tetragonal Al2CS (space group P-4m2), tin incorporated on the aluminum sublattice, 1 out of 16
functional: DFT-HSE06
remark: doubtful: the k-mesh, or the interpolation on it, may be too coarse
calculated largest energy gap near the Fermi level: 0.970 eV